otherwise clean Si(001)-2×1, with one Sn atom in the nearest like top site that isn't bonded to the site, reaction Cl* + H* → HCl(g) (recombinative desorption) at neighbouring atoms of two dimers in one row (Si-Cl and Si-H), 2.36 nm² cell by RPBE//r²SCAN+rVV10 (remark: r2SCAN+rVV10 missed its lab check on barriers; a state with two lone dangling bonds may have a lower, spin-polarized form; the saddle may be that of another motion) -> activation barrier 2.02 eV, reverse barrier (from the adsorbed products) 0.07 eV, overall barrier (largest rise from any state to a later one, desorption included) 2.02 eV
BHF2(ads) on Mo(111) by detailed balance with unit sticking on RPBE//rev-vdW-DF2 (remark: the same calculation in rev-vdW-DF2 missed its lab check on binding energies) -> log10 of the desorption rate constant in s⁻¹ (200 °C) 10.5, log10 of the desorption rate constant in s⁻¹ (300 °C) 11.6, log10 of the desorption rate constant in s⁻¹ (400 °C) 12.3
Be-doped wurtzite ZnO with Be on 25% of cation sites, (0001) film at +1% biaxial strain, one quasi-random Zn36Be12O48 cell by HSE06 on r²SCAN+rVV10 geometries (remark: this method missed its lab check) -> calculated band gap (counting any defect levels) 3.41 eV
fragmentation pathway [SnClBr3]⁺ → SnBr3 + [Cl]⁺ (gas phase) by ωB97M-V//ωB97X-D3(BJ) (remark: not checked against measurements) -> dissociation energy at 0 K 6.09 eV
interstitial O in a stack of amorphous HfO2 between TiN(001) electrodes, 9.0 Å from the electrode's outer plane at interface 1, in the amorphous HfO2, 8.6×10¹³ per cm² by r²SCAN (remark: one site in one model) -> charge state at the electrode's Fermi level -2 e, number of Bader electrons that the electrode gains from the defect -0.91, Bader charge of the O atom -1.31 e, length of the O atom's shortest bond, to Hf 2.01 Å
Cu2O(100) model of the Cu native oxide, with 5.6 bridging OH sites per nm², reaction Ru(EtCp)2 → C14H17Ru* + H* (by C-H scission; Ru(EtCp)2 = bis(ethylcyclopentadienyl)ruthenium) at a full inhibitor layer of acetic acid (bound by AcOH + OH* → C2H3O2* + H2O; 5.6 per nm²), 1.43 nm² cell by rev-vdW-DF2//r²SCAN+rVV10 (remark: not checked against measurements; a higher saddle may lie on the way; other bonds change too) -> transition-state energy (relative to the separated reactants) 2.56 eV, activation barrier (from the adsorbed state) 3.11 eV, shift of the transition-state energy by the inhibitor (inhibited less uninhibited surface, each at its best site) 1.86 eV
gallium zinc oxide (amorphous, 1 Ga per 1 Zn), H atom (neighbours Ga at 1.59 Å (which has 4 O), Zn at 1.91 Å (3 O); nearest O at 2.83 and 2.83 Å) at an O vacancy holding one H (charge 0; as H on metal; the missing O was bonded to 2 Ga and 1 Zn; nearest metals Ga at 1.9 Å, Ga at 1.9 Å, Zn at 2.0 Å, Ga at 3.6 Å and Ga at 3.6 Å) by LAK on r²SCAN geometries (remark: a learned potential made the glass; it may ionize in a larger cell; this form is never the stable one in HSE06) -> net s spin on the atom (in its PAW sphere) 0.013 electrons
the gas-phase reaction NbMeF4 → NbF4 + Me by CCSD(T)//PBE0-D3(BJ) (remark: not checked against measurements) -> bond dissociation enthalpy at 298 K 231.8 kJ/mol
B + Mg system (two neutral atoms in free space), lowest electronic state found, classical scattering by the repulsive part of the potential, by centre-of-mass energy by scalar-relativistic r²SCAN (remark: not checked against measurements) -> momentum-transfer cross section (at 100 eV) 1.59 Å², momentum-transfer cross section (at 300 eV) 0.769 Å², momentum-transfer cross section (at 1000 eV) 0.297 Å², momentum-transfer cross section (at 3000 eV) 0.0963 Å²
antipolar orthorhombic (Pbca) Hf0.5Zr0.5O2 with Ce on 6.25% of the cation sites, clamped to the polar phase's (001) plane at 0% biaxial strain, in its own lowest orientation, one quasi-random Hf15Zr15Ce2O64 cell by LDA (remark: not checked against measurements) -> shortest edge of the pseudocubic cell 5.003 Å, middle edge of the pseudocubic cell 5.025 Å, longest edge of the pseudocubic cell 5.215 Å
Si(100)-(2×1), with one H on each dimer atom, Hf atom (in Br3Hf; bonded to 3 Br, and to Si of the surface) of the adsorbed product of the step Si-H* + HfBr4 → Si-HfBr3* + HBr, coverage 0.85 per nm² by r²SCAN ΔSCF on r²SCAN+rVV10 geometries (remark: not checked against measurements; the product may have lower forms; less sure, as electrons probably drifted into a level that the hole pulls down; less sure for a transition metal in a compound) -> core-level Hf 4f7/2 binding-energy shift (relative to Hf bonded to 4 Br in gaseous HfBr4) -2.33 eV, final-state (screening) part of the Hf 4f7/2 shift (relative to Hf bonded to 4 Br in gaseous HfBr4) -1.92 eV
B1 magnesium monoxide, Li–vacancy complex (Li_Mg–Va_O), in its lowest form at each charge by HSE06 (remark: not checked against measurements) -> change in formation energy at a hydrostatic volume change of -1.5% (charge +1, Fermi level at the valence band top) 38 meV, change in formation energy at a hydrostatic volume change of +1.5% (charge +1, Fermi level at the valence band top) -44 meV, change in formation energy at -2% biaxial strain in the (001) plane in the most favourable orientation (charge +1, Fermi level at the valence band top) 72 meV, change in formation energy at +2% biaxial strain in the (001) plane in the most favourable orientation (charge +1, Fermi level at the valence band top) -118 meV, change in formation energy at -1% strain under uniaxial stress along [110] in the most favourable orientation (charge +1, Fermi level at the valence band top) 41 meV, change in formation energy at +1% strain under uniaxial stress along [110] in the most favourable orientation (charge +1, Fermi level at the valence band top) 12 meV
wurtzite gallium mononitride (space group P6_3mc, #186), Fe-on-Ga substitution (Fe_Ga), in its lowest form at each charge by HSE06 (remark: not checked against measurements) -> change in formation energy at a hydrostatic volume change of -1.5% (charge -1, Fermi level at the valence band top) 58 meV, change in formation energy at a hydrostatic volume change of +1.5% (charge -1, Fermi level at the valence band top) -59 meV, change in formation energy at -2% biaxial strain in the (001) plane (charge -1, Fermi level at the valence band top) 47 meV, change in formation energy at +2% biaxial strain in the (001) plane (charge -1, Fermi level at the valence band top) -221 meV, change in formation energy at -1% strain under uniaxial stress along [100] in the most favourable orientation (charge -1, Fermi level at the valence band top) -36 meV, change in formation energy at +1% strain under uniaxial stress along [100] in the most favourable orientation (charge -1, Fermi level at the valence band top) -54 meV
zinc-blende SiGe (space group F-43m, #216), Sn-on-Ge substitution (Sn_Ge), an ordered alloy, charge 0, atom: Si with 3 Ge at 2.39 Å and 1 Sn at 2.54 Å, 2.5 Å from the defect by r²SCAN ΔSCF (remark: such values missed their lab check; metastable, as the same atoms form a lower defect; one k-point can split like atoms by about 0.3 eV; the frozen core may make Si's shifts 10 to 20% too large) -> core-level Si 2p binding-energy shift (relative to the perfect crystal) -0.17 eV, initial-state part of the Si 2p shift (relative to the perfect crystal) -0.16 eV, final-state (screening) part of the Si 2p shift (relative to the perfect crystal) -0.01 eV
gaseous SiH2(iBu), name: dihydrido(isobutyl)silicon by CCSD(T)//ωB97X-D3(BJ) -> adiabatic electron affinity 1.27 eV
SiO2(101) surface (α-cristobalite) bearing 4.9 OH/nm² as single silanols, reaction O-SiMe3* + Hf(NEtMe)4 → O-Hf(NEtMe)3* + SiMe3(NEtMe) (inhibitor's displacement; following O-H* + SiMe3(NMe2) → O-SiMe3* + HNMe2; the grafted Si is bonded to one O of the surface), 1.63 nm² cell by rev-vdW-DF2//r²SCAN+rVV10 (remark: not checked against measurements; includes a rearrangement after desorption; other bonds change too) -> desorption energy of the gaseous product -1.06 eV
polycrystalline fcc Cu interconnect line with no liner, trench twice as deep as wide, 295 K, diffuse walls, grains as long as the conductor is wide by r²SCAN + a Boltzmann-Landauer line model (remark: not checked against measurements; some of the line model's inputs missed their lab checks) -> resistivity from phonon scattering 1.66 μΩ cm, resistivity added by wall scattering (10 nm wide trench) 4.77 μΩ cm, resistivity added by wall scattering (20 nm wide trench) 2.37 μΩ cm
MoP (space group P-6m2), free-standing 3.02 nm thick (0001) film, 19 atomic layers, both faces P-terminated by PBEsol on rescaled r²SCAN geometries -> density of states at the Fermi level 0.466 states/(eV atom)
gas-phase dissociation HMe-amd → CH3NHCNCH3 + CH3, parent molecule: N,N'-dimethylacetamidine by CCSD(T)//ωB97X-D3(BJ) (remark: not checked against measurements) -> bond dissociation energy at 0 K 3.80 eV
TiBr2 on Si-terminated C54-TiSi2(111) by RPBE//rev-vdW-DF2 (remark: the same calculation in rev-vdW-DF2 missed its lab check) -> formation energy (against Ti(s), HBr(g) and H2(g)) -3.08 eV
one rhodium atom on an unsupported, defect-free monolayer of 1H-MoS2 by r²SCAN+rVV10 (remark: this method missed its lab check) -> binding energy (at its deepest site, against the free atom, positive if bound) 2.98 eV, energy relative to the free atom (at the transition state for passing through) 1.13 eV, energy relative to bulk Rh (at its deepest site) 2.80 eV, energy relative to bulk Rh (at the transition state for passing through) 6.92 eV
interstitial H in amorphous InGaZnO4, charge -1, with H bonded to Zn at 1.66 Å, Zn at 1.73 Å, and 2.49 Å from the nearest O by r²SCAN (remark: a learned potential made the glass; this method's wavenumbers just missed their lab check) -> highest harmonic wavenumber of H 1559 cm-1, Bader charge of H -0.47 e
AlN (wurtzite), Ca content 16.7% and V content 8.33% of cation sites, stress-free, one quasi-random Al36Ca8V4N48 cell, single domain by r²SCAN (remark: not checked against measurements) -> elastic constant C11 289 GPa, elastic constant C12 122 GPa, elastic constant C13 110 GPa, elastic constant C33 261 GPa, elastic constant C44 83 GPa
LaIr2Ge2 (space group P4/nmm), r2SCAN structure by LAK -> product ρλ of resistivity and mean free path (constant mean free path, along a) 12.3 ×10⁻¹⁶ Ω m², product ρλ of resistivity and mean free path (constant mean free path, along c) 47.7 ×10⁻¹⁶ Ω m², product ρλ of resistivity and mean free path (constant mean free path, from the conductivity's mean over directions) 16.3 ×10⁻¹⁶ Ω m²
bare amorphous HfO2, etch step *OH + *OH → *O + H2O(g) (H2O forming from OH and a neighbouring OH; once the site has reacted with 2 HCl), 1.19 nm² cell by rev-vdW-DF2//r²SCAN+rVV10 (remark: not checked against measurements; one patch of a glass that a learned potential made; other bonds change too; the initial surface may have a lower form) -> reaction energy (to the separated products, at the best site found) 1.14 eV
clean W(110) single-crystal surface, ordered monolayer of the amine C10H6F17N (R-NH2 → RNH2*, R = 1H,1H,2H,2H-perfluorodecyl), 2.36 molecules per nm², 1 per cell by BEEF-vdW on rev-vdW-DF2 geometries (remark: this kind of calculation missed its lab check; such changes were mostly too negative) -> change in work function on coating -1.24 eV
polar orthorhombic zirconium(IV) oxide, W interstitial defect (W_i) by HSE06 (remark: this charge state isn't settled) -> distance from the W atom to its nearest neighbour, O (charge 0) 2.08 Å
N on O's site in amorphous In-Ga oxide (In:Ga = 3:1), at an O site originally bonded to Ga at 1.95 Å, In at 2.14 Å, In at 2.26 Å, In at 2.45 Å by r²SCAN (remark: a learned potential made the glass; not checked against measurements, and a related check on crystals missed; a single hole may be bound too weakly; one site in one model) -> transition level below conduction band (+1/0) 0.48 eV, transition level below conduction band (0/-1) 0.50 eV, transition level above valence band (+1/0) 0.79 eV, transition level above valence band (0/-1) 0.77 eV
the gas-phase ion-pair formation e⁻ + SiHFCl → SiHF⁺ + Cl⁻ + e⁻ by ωB97M-V//ωB97X-D3(BJ) (remark: not checked against measurements) -> thermochemical threshold energy at 0 K 9.13 eV
amorphous Al2O3 with 7.2 OH per nm², inhibitor layer of tris(dimethylamino)(methyl)silane (bound by SiMe(NMe2)3 + H* → SiC5H15N2* + C2H7N), 1.11 nm² cell by ωB97M-V//r²SCAN+rVV10 (remark: r2SCAN+rVV10 missed its lab check on layers' densities and losses; one patch of a glass that a learned potential made; the full layer is bonded otherwise than a lone molecule; the slab has a lower form) -> reaction energy per added molecule (from 0.9 to 1.8 per nm²) -1.45 eV, reaction energy per added molecule (from 1.8 to 2.7 per nm²) -0.56 eV
amorphous GeSe2 network, reaction Se-Se + HF → Se-F + H-Se of one molecule with one Se-Se bond, at one 2.36 Å bond picked as typical, with the attacked Se bonded to 1 Se and 1 Ge, and the leaving Se to 1 Ge and 1 Se at an angle of 98° to the bond by PBE0-D3(BJ) on r²SCAN+rVV10 geometries (remark: a learned potential made the glass; the attacked bond doesn't fully break; a higher saddle may lie on the way) -> calculated gap of the cell at Γ (at the transition state) 2.36 eV
wurtzite Ga0.75Sc0.25N with B on 12.5% of the cation sites, stress-free, one quasi-random Ga30Sc12B6N48 cell, lowest unconstrained path found for polarization reversal in 48 formula units by LDA (remark: not checked against measurements) -> switching barrier 60.3 meV per formula unit